DFT results

1. 2L-WSe₂ on 1L-MoSe₂ (AbA CaC AbA stacking), anion positions in capital letters, lowest plane first, strained to remove the lattice mismatch: r2SCAN+rVV10 (remark: not checked against measurements) interlayer electron transfer from layer 1 up to layer 2 -2.60 ×10¹² cm⁻², interlayer electron transfer from layer 2 up to layer 3 1.50 ×10¹² cm⁻²